{"formula": "hexagonal Ti4GaC2S", "sg": "#187", "xc": "DFT (PBEsol)", "bulk elastic modulus [GPa]": 167}
{"formula": "D022 titanium trialuminide", "sg": "#139", "xc": "DFT-LDA", "electronic DOS in a window of about ±0.4 eV centered on the Fermi energy [states/eV per atom]": 0.452}
{"formula": "Ba3SrSb4O14", "sg": "Amm2", "xc": "DFT (r2SCAN)", "density [g/cm³]": 6.202, "mean NN distance [Å]": 2.081, "lattice parameter a [Å]": 5.801, "cell length b [Å]": 4.038, "lattice parameter c [Å]": 27.67, "average bond length from Sr to its 6 closest atoms [Å]": 2.548}
{"formula": "trigonal CdHfN2", "sg": "#156", "xc": "N12-SX", "calculated bandgap energy [eV]": 2.3}
{"formula": "tetragonal MgPd2Cu", "sg": "#123", "xc": "DFT (r2SCAN)", "electronic DOS in a window of about ±0.4 eV centered on the Fermi energy [states/eV per atom]": 0.241}
{"formula": "monoclinic Ga2SSeTe", "sg": "#9", "xc": "sX-LDA", "calculated bandgap energy [eV]": 2.2}
{"formula": "monoclinic NaAgF2", "sg": "#12", "case": "(100)-oriented surface, 8.2 Å thin film", "xc": "hybrid DFT (HSE06)", "specific surface energy [J/m²]": 0.2}
{"formula": "tetragonal CoPtCu", "sg": "#99", "case": "(110)-oriented surface, 7.6 Å thin film", "xc": "WC", "remark": "doubtful: it includes the strain energy of another functional's geometry", "specific surface energy [J/m²]": 2.4}